Task: estimate the PBEsol result for the (110) surface of chalcopyrite AgAlSe2 [I-42d] (8.5 Å film).
Answer: VBM depth below vacuum 5.79 eV

Q: What does PBE give for the (11-20) ordered Cd0.5Zn0.5Se surface [P3m1] (12.4-Å-thick slab)?
A: The VBM depth below vacuum is 5.68 eV.

Q: What does r²SCAN give for the (0 1 0) facet of zinc germanium nitride (ZnGeN2) [P2_1/c] (12.7-Å-thick slab)?
A: The VBM depth below vacuum is 6.04 eV.

Q: What does LDA give for the (11-20) Ga2AlPAs2 surface [P3m1] (5.9-Å-thick slab)?
A: The VBM depth below vacuum is 5.33 eV.

Q: What does r²SCAN give for a nanosheet of InSbSe3 (remark: doubtful)?
A: The VBM depth below vacuum is 6.05 eV.

Task: estimate the PBEsol+D3(BJ) result for the (11-20) GaAlAsSb surface [R3m] (8.4-Å-thick slab).
Answer: VBM depth below vacuum 4.93 eV

Q: What does r²SCAN+D4 give for the (11-20) facet of aluminum nitride (AlN) (6.3-Å-thick slab)?
A: The VBM depth below vacuum is 6.01 eV.
Experiment gives AlN (P63mc) an ionisation energy of 9.5 eV (air-exposed epitaxial film, unchanged after sputter and anneal, synchrotron ARUPS).

Q: What does vdW-DF-cx give for a sheet of 1T-SnSe2 [P-3m1] (2 layers)?
A: The VBM depth below vacuum is 6.03 eV.